At the DD-PBE0 on HSE06 geometries level, Ti_{Hf} in Hf1 O4 Zr1 (Pc, monoclinic) (polar orthorhombic phase, Hf and Zr in alternate (001) planes, charge -1, spin 1/2, about C1 symmetry, nucleus: Zr with 7 O at 2.05 to 2.25 Å, 3.42 Å from the atom with the most spin) (remark: hardly checked against measurements for such a metal; the isotropic part is numerically unsure by about 3 MHz; the isotropic part lacks core polarization) shows a ⁹¹Zr Fermi contact term A_iso of -5.20 MHz.
At the r2SCAN-D4/SMD//B3LYP-D4 level, the aqueous cleavage of the Si-O bond of Si(OSi(OH)3)2F-OSi(OH)3 (a cluster model of SiO2) by HF (explicit solvation by 3 further H2O, 1 mol dm⁻³ etchant, by an associative mechanism) (remark: this method missed its lab check) shows a relative Gibbs energy of the pre-reactive complex (25 °C, separated reactants as zero) of -1.0 kJ mol⁻¹, a ΔG at 25 °C from the separated reactants to the first transition state (Si–F bond formation with hydrogen transfer) of 46.2 kJ mol⁻¹, a free energy of intermediate 1 (adduct) at 25 °C with respect to the separated reactants of 29.6 kJ mol⁻¹, a relative Gibbs energy of TS2 (hydrogen transfer, 25 °C, separated reactants as zero) of 38.3 kJ mol⁻¹, a ΔG(IM2) relative to isolated reactants (adduct, T = 25 °C) of 35.4 kJ mol⁻¹ and a Gibbs free energy of TS3 (Si-O bond cleavage) relative to the separated reactants at 25 °C of 37.6 kJ mol⁻¹.
At the r2SCAN+rVV10 level, a free-standing (001) film of 6 cation layers cut from monoclinic (P21/c) HfO2 (with 1 HF taken up on each face per 26 Å² cell) (remark: not checked against measurements) shows an average bond length d_avg of surface F coordinated to 2 metal atoms of 2.12 Å, a ⟨q_Bader⟩ of surface F_2c of -0.75 e, an average bond length d_avg of surface O coordinated to 2 metal atoms of 1.98 Å, a ⟨q_Bader⟩ of surface O_2c of -1.22 e, an average bond length d_avg of surface O coordinated to 3 metal atoms of 2.10 Å and a ⟨q_Bader⟩ of surface O_3c of -1.31 e.
At the r2SCAN level, dissolved Al in CoSi2 (Fm-3m) (rich limits set by the pure elements or spontaneous vacancies, ignoring other compounds) (remark: this method missed its lab check; this route is in doubt) shows an equilibrium E_a for Si-vacancy-assisted diffusion from the ground-state site, Co-rich of 3.40 eV and an activation energy for Si-vacancy-mediated diffusion at equilibrium under Si-rich conditions, referenced to the most stable site of 4.02 eV.
According to r2SCAN, a free-standing 1.79 nm thick (100) film of Al (Fm3̄m, cubic) (9 ML thick) has a relaxed interlayer distance between layers 1 and 2 from the top of 2.018 Å, a relaxed interlayer distance between layers 2 and 3 from the top of 2.006 Å and a relaxed interlayer distance between layers 3 and 4 from the top of 1.991 Å.
At the scalar-relativistic r2SCAN level, an isolated pair of neutral Kr and Bi atoms (lowest electronic state found, the interaction energy over the bare nuclei's repulsion) (remark: not checked against measurements) shows a screening function Φ(R = 0.8 Å) of 0.0131, a screening function Φ(R = 0.9 Å) of 0.00916 and a screening function Φ(R = 1 Å) of 0.00653.
According to scalar-relativistic Hartree-Fock, the He + Si system (two neutral atoms in free space) (lowest potential curve found, separated-atom asymptote set to zero) (remark: not checked against measurements) has an energy relative to the separated atoms at R = 0.25 Å of 467.0 eV, an energy relative to the separated atoms at R = 0.3 Å of 332.3 eV, an energy relative to the separated atoms at R = 0.35 Å of 248.9 eV, an energy relative to the separated atoms at R = 0.4 Å of 191.0 eV, an energy relative to the separated atoms at R = 0.45 Å of 147.4 eV and an energy relative to the separated atoms at R = 0.5 Å of 113.5 eV.
According to r2SCAN-D4//ωB97X-D3(BJ), the reaction AsF₃(g) → AsF₂(g) + F(g) (remark: not checked against measurements) has a BDE(0 K) of 4.96 eV.
According to ωB97M-V//PBE0-D3(BJ) in PySCF, the gas-phase reaction TaEtF4 → TaHF4 + C2H4 (remark: not checked against measurements) has a ΔH‡_298K for a single step of 141.0 kJ mol⁻¹.
At the ωB97M-V//ωB97X-D3(BJ) level, the gas-phase abstraction MoH2Cp2 + CH3 → MoHCp2 + CH4 (remark: this method missed its lab check on activation energies) shows a H(TS) − H(separated reactants) at 298 K on the doublet (S = 1/2) surface of 5.7 kJ mol⁻¹.
According to HSE06, Ni_{Zr} in tetragonal ZrO₂ (remark: this method missed its lab check on levels) has an emission linewidth at 300 K for electron capture by the -1 charge state of 0.71 eV.
At the RPBE//r2SCAN+rVV10 level, the reaction O-H* + SiMe3(NMe2) → O-SiMe3* + HNMe2 (first ligand exchange) on hydroxylated α-Al₂O₃ substrate, (0001) face, bridging OH site density 15.3 nm⁻² (surface cell area 1.37 nm²) (remark: not checked against measurements) shows a ΔE_ads before reaction (negative if bound) of 0.29 eV and a ΔE_rxn from the separated reactants to the separated products of 0.33 eV.
According to HSE06 on r2SCAN geometries, an O atom (bonded to 3 In and 1 Zn at 2.04 to 2.25 Å) in amorphous 3:1:2 indium-gallium-zinc oxide (defect-free quenched configuration #2) (remark: such values missed their lab check; a learned potential made the glass) has a ¹⁷O quadrupolar coupling constant C_Q of -2.94 MHz.
According to RPBE on rescaled r2SCAN geometries, a free-standing 1.71 nm thick (110) film of Ni1 Si2 (Fm3̄m, cubic) (number of atomic layers: 9, T: 300 K, transport axis: [001]) (remark: not checked against measurements) has a ballistic conductance per unit width G/W of 12.2 G₀/nm, an area-normalized ballistic conductance of 0.543 ×10¹⁵ S/m², a bulk-normalized ballistic conductance per area of 0.955 and a CRTA conductivity divided by the bulk value at identical τ of 0.754.
At the RPBE//rev-vdW-DF2 level, Ti(C₂H₅)Cl₃ adsorbed on Al-terminated γ-TiAl(110) (remark: the same calculation in rev-vdW-DF2 missed its lab check) shows a ΔE_f [Ti(s), CH₄(g), HCl(g), H₂(g) reference] of -2.93 eV.
At the ωB97M-V//r2SCAN+rVV10 level, the reaction [C4H9O3P]H* + MoO2Cl2 → [C4H9O3P]MoO2Cl* + HCl at a full inhibitor layer of butylphosphonic acid (bound by BuPO3H2 + OH* → PC4H10O3* + H2O; 3.4 per nm²), less one molecule per cell, on OH-terminated a-MoO₃ (4.1 OH/nm²) as a model for molybdenum native oxide (1.46 nm² surface unit cell) (remark: not checked against measurements; a structure isn't fully relaxed; from a constrained structure, not a true saddle; one patch of a glass that a learned potential made; the reference layer relaxed to a lower form) shows a TS energy relative to separated reactants of -0.09 eV and an activation energy from the adsorbed state of 0.67 eV.
At the PBEsol level, diffusion of the pair of substitutional Ge and a vacancy on Si sites along the Σ5 (210)[001] symmetric tilt grain boundary in diamond-cubic Si (with charge 0) (remark: not checked against measurements) shows an E_seg vs. the same defect in bulk Si (negative = bound) of -1.56 eV.
At the r2SCAN+rVV10 level, the reaction SiMe3(NMe2) → SiMe3* + NMe2* (dissociative adsorption) on (110)-oriented W surface carrying 50% of a monolayer of O in threefold hollows with 2×1 ordering (surface cell area 1.13 nm²) (remark: this method missed its lab check on barriers) shows an activation barrier relative to the adsorbed state of 0.67 eV, a transition state energy with respect to the isolated reactants of -0.19 eV, a reverse activation energy of 1.32 eV and an overall barrier height, largest energy difference between any state and a later, higher one of 0.67 eV.
According to r2SCAN, an O atom (bonded to 3 In and 1 Zn; 3.30 Å from the defect) at an O vacancy holding two H (charge +2; as one H on metal and a hydroxyl; the missing O was bonded to 2 In and 2 Zn; nearest metals Zn at 1.9 Å, In at 2.0 Å, In at 2.3 Å, Zn at 3.0 Å and Zn at 3.5 Å) in amorphous indium-zinc oxide (1:2 In:Zn) (remark: such values missed their lab check; a learned potential made the glass) has a ¹⁷O quadrupolar coupling constant C_Q of 2.47 MHz and a η (EFG) of 0.43.
According to RPBE + transition-state theory with r2SCAN vibrations, TiSi (Pnma) (0.2 at.% excess Si) (remark: the same calculation in r2SCAN missed its lab check on diffusion in compounds; leaves out a mechanism that could be faster; a lower path may exist) has an Arrhenius activation energy of the c-axis mass-transport diffusion coefficient of Si (not the tracer coefficient) at 300 °C of 2.85 eV, a lg D of Si parallel to c at 100 °C, mass-transport diffusivity rather than tracer diffusivity, D in cm² s⁻¹ of -43.8, a lg D of Si parallel to c at 300 °C, mass-transport diffusivity rather than tracer diffusivity, D in cm² s⁻¹ of -30.4 and a lg D of Si parallel to c at 400 °C, mass-transport diffusivity rather than tracer diffusivity, D in cm² s⁻¹ of -26.7.
At the PBEsol on r2SCAN geometries level, Li diffusion by exchange with a vacancy in N1 Ti1 (Fm3̄m, cubic) (at a Ti lattice site with a paired Ti vacancy, rich limits bounded by the pure elements or by spontaneously forming vacancies, no competing compounds included) (remark: the same calculation in r2SCAN missed its lab check; diffusion in real samples may be far faster) shows a diffusion activation energy at the equilibrium vacancy concentration under Ti-rich conditions of 6.04 eV and a diffusion activation energy at the equilibrium vacancy concentration under N-rich conditions of 3.50 eV.
According to RPBE//r2SCAN+rVV10, the reaction Ni* + 2 Cl* + CH3CN(g) → Ni vacancy + NiCl2(CH3CN)(g) at a top Ni atom (originally bonded to 5 Cl) on (101̄4) facet of NiCl₂ (surface unit cell of 1.44 nm²) (remark: not checked against measurements) has an overall reaction energy per removed atom of 0.80 eV.
According to B3LYP-D4/C-PCM, the second transition state in the aqueous cleavage of the Si-O bond of Si(CH3)3-OH (a cluster model of a low-k organosilicate) by F⁻ (3 further explicit waters, etchant at 1 mol/L, associative path; at this point: Si-O breaks) has a distance between the central Si and the leaving O of 2.817 Å and an imag. freq. (abs. value) of 88 cm^-1.
At the PBEsol (partly with r2SCAN force constants) + T-matrix and Boltzmann transport level, Ni_{Zn} in O1 Zn1 (1 × 10^20 defects per cm^3, each with charge +1 and 3 unpaired electrons, no phonon scattering by free carriers) (remark: the same calculation in r2SCAN missed its lab check on dopants that give free carriers; leaves out scattering by the defect's spin or reorientation; the longest shear waves are probably too slow) shows a mode-averaged phonon scattering rate at 0.5 THz due solely to defect-induced mass disorder of 0.00013 ns⁻¹ and a mode-averaged phonon scattering rate at 1 THz due solely to defect-induced mass disorder of 0.0020 ns⁻¹.
At the r2SCAN-D4//ωB97X-D3(BJ) level, gaseous AlHEt2 (name: diethylhydridoaluminium) (remark: not checked against measurements; the ion is at best metastable) shows an adiabatic electron affinity of 0.28 eV and a vertical detachment energy (VDE) of the anion of 0.94 eV.
At the HSE06 on r2SCAN+rVV10 geometries level, AlN, layered hexagonal, buckling suppressed by constraint, cation-site dopants Mg (12.5%) and Hf (12.5%) (0 GPa, Al₃₆Mg₆Hf₆N₄₈ quasirandom supercell, single configuration) (remark: not checked against measurements) shows a total energy relative to the wurtzite structure of 110.0 meV per formula unit.
According to r2SCAN+rVV10, Cu(100) with a top layer of composition Cu0.75Pd0.25 (remark: the added element's arrangement is assumed) has a first moment of the d-projected DOS of top-layer Cu, relative to the Fermi level of -2.41 eV and a first moment of the d-projected DOS of top-layer Pd, relative to the Fermi level of -2.31 eV.
At the BEEF-vdW on rev-vdW-DF2 geometries level, an ordered monolayer of the silanetriol C18H40O3Si (O-H* + R-Si(OH)3 → O-Si(OH)2R* + H2O, R = octadecyl) on 4H-SiC(0001), with one OH on each top Si atom (remark: not checked against measurements; on the hexagonally stacked one of this polytype's two terraces; the silanes aren't cross-linked; a small difference, which magnifies errors; at one density or more, a proton has passed between the heads, so the equation gives their average form) shows a ΔE_rxn per additional molecule for a coverage change from 3.49 to 4.07 nm⁻² (exothermic if negative) of -1.0 eV.
At the PBEsol on HSE06 geometries level, the O_{N}–P_{Si} pair in β-Si₃N₄ (charge +1, spin 1/2, on the N site with 3 Si at a mean 1.73 Å, about Cs symmetry, nucleus: Si with 4 N at 1.70 to 1.78 Å, 2.89 Å from the atom with the most spin, mean of 2 alike) (remark: this charge is never the stable one) shows a local spin population from Voronoi analysis of 0.003 electrons.
At the HSE06 on r2SCAN geometries level, an In atom (bonded to 5 O; 3.78 Å from the defect) at interstitial H (charge -1; as a hydroxyl; nearest metals In at 2.6 Å, In at 2.8 Å, In at 2.9 Å, Ga at 3.0 Å and In at 3.1 Å) in amorphous In-Ga-Zn oxide (In:Ga:Zn = 2:2:1) (remark: such values missed their lab check, which had only other elements; a learned potential made the glass; the structure isn't a minimum in HSE06; metals trap two of the electrons, and in HSE06 such forms are almost never as stable as charge +1; includes a lasting rearrangement of the glass) shows a ¹¹⁵In quadrupolar coupling constant C_Q of 158 MHz.
According to ωB97M-V with measured sublimation enthalpies, the reaction Rh(CH2CHCHCH2)Cp(g) + 9/2 N2H4(g) → Rh(s) + 9 HCN(g) + 10 H2(g) (remark: this method missed its lab check) has an enthalpy change of the reaction at 298 K of 6.07 eV.
At the binary-encounter-Bethe (BEB) theory on Hartree-Fock orbitals with an ωB97M-V threshold level, gaseous BH3(NHMe2) (name: (dimethylamine)trihydridoboron) (remark: not checked against measurements) shows an ionization rate constant K_iz for Maxwellian electrons at T_e = 2 eV of 2.6e-16 m³/s, an ionization rate constant K_iz for Maxwellian electrons at T_e = 3 eV of 2.2e-15 m³/s, an ionization rate constant K_iz for Maxwellian electrons at T_e = 5 eV of 1.4e-14 m³/s and an ionization rate constant K_iz for Maxwellian electrons at T_e = 10 eV of 7.6e-14 m³/s.